InAlAsSb (space group R3m) by DFT-LDA -> lowest optical phonon at the zone centre (negative if imaginary) 46.06 cm⁻¹